Simulation summary

1. B3 zinc monoxide, (1 1 0) slab, thickness t = 8.1 Å: PBEsol+D3 electron affinity (EA) 4.36 eV; vs lab value: ZnO (phase not stated): electron affinity = 4.1 eV (from conduction band level relative to vacuum)
2. hexagonal ordered W$_{0.75}$Mo$_{0.25}$Se$_2$ in P$\bar{6}$m2, I incorporated on the Se sublattice (I$_{Se}$) (site 1 of 4), sublattice concentration 1/24: PBE+D3(BJ) (remark: doubtful) total magnetization of the cell 0.358 μB, highest spin moment of any atom 0.076 μB